DFT results

Within PBEsol on HSE06 geometries, a Si dangling bond (backed by three O) (charge 0; spin moment 1 μB; 3.3 Å into the amorphous SiO2 from the interface; nearest its centre are Si at 0.0 Å, O at 1.6 Å and O at 1.6 Å) in a stack of (001)Si/SiO$_2$ structure (model no. 4) (remark: atoms' shifts narrowly missed their lab check; one small model of the interface) is found to have an initial-state contribution to the defect-induced Si 2p binding-energy shift of an atom 0.0 Å from the defect's center of 0.31 eV, an average initial-state O 1s BE shift due to the defect for the 2 atoms in the lower-valued of 2 groups 1.6 Å from its center of 0.11 eV, a defect-induced initial-state O 1s binding-energy shift for one atom 1.6 Å from the defect center (higher-valued of 2 site types at that distance) of 0.15 eV, an initial-state contribution to the defect-induced Si 2p binding-energy shift of an atom 2.9 Å from the defect's center of 0.03 eV, a defect-induced initial-state Si 2p binding-energy shift averaged over 2 atoms 3.0 Å from the defect center of 0.03 eV and an initial-state contribution to the defect-induced O 1s binding-energy shift of an atom 3.2 Å from the defect's center of 0.01 eV.